Computed values

r2SCAN predicts that Li9Sb2As (Immm) (remark: doubtful) has a mean electronic relative permittivity of 8.320 and a long-wavelength refractive index (mean over directions) of 2.884. r2SCAN predicts that Ti-site Sn (Sn_Ti) in calcium titanium oxide CaTi2O4 (Cmcm, #63) (1 out of 12) has a lattice constant a of 3.093 Å, a lattice constant b of 9.788 Å, a lattice constant c of 10.19 Å, a mean distance from the doped site to its 6 nearest neighbours of 2.303 Å and a change in volume per atom of 3.208 %. OFR2 predicts that the (100) surface of TiMoCu (P4/nmm) (7.8 Å film) (remark: doubtful: it includes the strain energy of another functional's geometry) has a surface energy of 2.72 J/m2. vdW-DF2 gives a (1 1 0)-oriented surface of La5Ag3 intermetallic (P4/mmm, #123) (13.3 Å thick film) a work function of 2.38 eV. PBEsol predicts that MgLaNi2As2 (P-3m1) has an energy of formation of -0.81 eV/atom. r2SCAN predicts that a neutral La-site vacancy (V_La) (next to 1 Cu and 1 O) in lanthanum copper oxide La4Cu2O (I4/mmm, #139) (35-atom supercell, elemental reference states) has a defect formation energy of 1.98 eV. BEEF-vdW gives a (0 0 1)-oriented surface of radium silver tin selenide RaAg2SnSe4 (I222, #23) (8.5 Å thick film) (remark: doubtful: it includes the strain energy of another functional's geometry) a surface energy of 0.25 J/m2. HSE06 predicts that a (0 1 0)-oriented surface of InGaS2Se (Cm, #8) (3.8 Å thick film) has an electron affinity of 3.48 eV. PBEsol predicts that a (0 1 0)-oriented surface of LaVOSe2 (C2/m, #12) (7.8 Å thick film) has a density of states within about 0.2 eV of the Fermi level of 0.440 states/eV per atom, a spin polarisation near the Fermi level of 97.95 % and a largest spin moment on one atom of 1.880 μB. PET-OMAD-S (machine-learned potential) predicts that La2CuSi2 (C2/m) has a bulk modulus of 74 GPa. r2SCAN gives a neutral Te vacancy (site 1 of 2) in Sc6PTe3Se2 (C2/m) (36-atom cell) a mean outward shift of the defect site's first shell of neighbours of -0.015 Å and a largest shift of a host atom of 0.049 Å. PET-MAD-S 1.6 (machine-learned potential) predicts that a neutral Hf self-interstitial (Hf_i) in Sc2Hf2Zr intermetallic (R-3m, #166) (35-atom supercell, elemental reference states) (remark: doubtful: a label or description may not fit the structure that was computed) has a defect formation energy of 2.80 eV. r2SCAN gives Au substituting for Ga in chalcopyrite CuGaTe2 (I-42d) (1 in 8) a substitution energy of 1.18 eV. rev-vdW-DF2 predicts that a neutral Te-site vacancy (V_Te) (site 2 of 3) in W2Mo2S5Te3 (Pm, #6) (24-atom supercell, elemental reference states) (remark: doubtful: it includes the strain energy of another functional's geometry) has a defect formation energy of 2.44 eV. HSE06 predicts that Bi substituting for Se (site 1 of 4) in Zn3Al2Se6 (R3) (1 in 24) (remark: doubtful: the run may have ended in a false, metastable or unconverged electronic or spin state) has a calculated widest gap near the Fermi level of 1.835 eV and a calculated gap between filled and empty levels of 0.000 eV. r2SCAN gives a (10-10)-oriented film of tantalum chromium aluminum carbide TaCrAlC (≈8-Å-thick layer, indices in the ordered crystal's lattice basis) a density of states within about 0.2 eV of the Fermi level of 0.563 states/eV per atom, a spin polarisation near the Fermi level of 9.15 % and a largest spin moment on one atom of 2.910 μB.